When K8Na3Tl13 (R-3m) is calculated with PET-OMat-S (machine-learned potential), the G_VRH is 8.02 GPa, the polycrystalline Young's modulus (Hill) is 20.62 GPa, the elastic stiffness coefficient c11 is 25.66 GPa, the elastic stiffness coefficient c12 is 10.66 GPa, the elastic stiffness coefficient c13 is 11.17 GPa and the elastic stiffness coefficient c33 is 27.37 GPa.
When AgAu₃O₄ (P-1, No. 2) is calculated with MACE-MPA-0 (machine-learned potential), the G_VRH is 19.99 GPa, the polycrystalline Young's modulus (Hill) is 53.66 GPa, the highest zone-center phonon frequency of the computed cell is 551.4 cm-1, the energy relative to the composition-weighted average of AuO and AgO in their C2/c forms is -17.00 meV/atom, the ν_VRH is 0.342 and the longitudinal sound velocity v_l (polycrystalline) is 2.946 km s⁻¹.